tetragonal Al$_2$BP$_3$ (I-4m2), under +6.75% shear between [001] and [110] by DFT-LDA => elastic strain energy 17.17 meV atom⁻¹, σ$_{shear}$ 4.802 GPa
tetragonal Ni$_5$SiAs (P4/mmm), +1% uniaxial strain parallel to [001] by HSE03 => cell volume per atom 11.5 A^3/atom
Al3PAs2 (P3m1) by HSE06 hybrid DFT => theoretical smallest direct gap 3.052 eV
CuGaGe2O6 (R3), on the lattice of CuGaSn2O6 by r2SCAN meta-GGA (remark: without LO-TO splitting) => highest optical phonon frequency at Γ 587 1/cm
orthorhombic HfZrP$_2$S$_2$ (Imm2), using the HfZrAs$_2$S$_2$ cell parameters by r2SCAN meta-GGA => lowest zone-center optical phonon frequency (negative if imaginary) 94.33 1/cm
cubic Pt$_4$InGa$_3$Ge$_4$ (P-43m) by MACE-MPA-0 (machine-learned potential) => cell volume per atom 18.8 A^3/atom
trigonal CsNaCrCl$_6$ (P312) by HSE06 hybrid DFT (remark: doubtful: the run may have ended in a false, metastable or unconverged electronic or spin state) => lowest zone-center optical phonon frequency (negative if imaginary) -145.9 1/cm
hexagonal Sr$_2$Ge$_3$Al (P-6m2) by HSE06 hybrid DFT => formation enthalpy -0.44 eV/atom
monoclinic BaSrScNbO$_6$ (Cm) by r2SCAN meta-GGA => cell volume per atom 13.6 A^3/atom
Y2LaInO (P4/mmm), on the lattice of Y2ScInO by r2SCAN meta-GGA => avg. NN distance r$_{NN}$ 2.499 Å, mean La-site bond distance (CN = 2) 2.211 Å
KVCl6 (F-43m) by DFT-LDA => formation enthalpy -1.49 eV/atom
Pt3Ag2Cu (P-3m1), +1% uniaxial strain along [11-20] by r2SCAN+SOC => theoretical band gap 0.00 eV
orthorhombic InGaBP$_3$ (Imm2) by PET-MAD-S 1.6 (machine-learned potential) => formation enthalpy -0.18 eV/atom
ZnTlAlSe3Te (P1), -1.5% biaxial strain in the (001) plane, other dimensions held by GW (G0W0@r2SCAN) => theoretical smallest direct gap 1.465 eV
monoclinic CsRb$_2$Ir$_3$S$_6$ (Cm), +1% equibiaxial strain in (001) by DFT (PBEsol) (remark: without LO-TO splitting) => highest optical phonon frequency at Γ 369 1/cm
rhombohedral CaGeF$_6$ (R-3) by DFT (PBEsol) => elastic stiffness c33 41.59 GPa, elastic stiffness c44 27.01 GPa, VRH Poisson's ratio -0.019, longitudinal acoustic velocity (polycrystalline average) 3.228 km/s, transverse sound velocity v$_t$ of the polycrystalline aggregate 2.303 km/s, θ$_D$ from elastic constants 299.7 K
In4P2AsSb (I-4) by HSE06 hybrid DFT => lattice parameter a 6.118 Å, c-axis lattice parameter 12.18 Å, density ρ 5.228 g cm⁻³, avg. NN distance r$_{NN}$ 2.606 Å, mean separation ⟨d⟩ between indium and its 4 closest neighbors 2.648 Å
TiNbMoN3 (Cm) by DFT (PBEsol) (remark: without LO-TO splitting) => highest optical phonon frequency at Γ 632 1/cm
trigonal LaHfSbO$_6$ (P312) by DFT (PBEsol) (remark: without LO-TO splitting) => highest optical phonon frequency at Γ 643 1/cm
MoAs (Cmcm) by mBEEF => cell volume per atom 16.1 A^3/atom
rhombohedral TaNbTi$_2$C$_3$ (R3m) by DFT (PBEsol) => density of electronic states g(E) within roughly 0.2 eV on either side of the Fermi level 0.482 states/eV per atom
rhombohedral Sr$_4$N$_2$HBr (R-3m) by optB88-vdW => cell volume per atom 22.4 A^3/atom
orthorhombic La$_2$Pd$_3$ (Immm) by HSE06 hybrid DFT => cell volume per atom 22.6 A^3/atom
FeIr5 (Cmmm), +1.2% uniaxial strain along [100] by r2SCAN meta-GGA => density of electronic states g(E) within roughly 0.4 eV on either side of the Fermi level 0.901 states/eV per atom, maximum phonon frequency at Γ (simulation cell) 218.0 1/cm, largest on-site spin moment 3.251 μB, elastic strain energy 2.244 meV atom⁻¹, σ$_{uniaxial}$ (tensile > 0) 4.374 GPa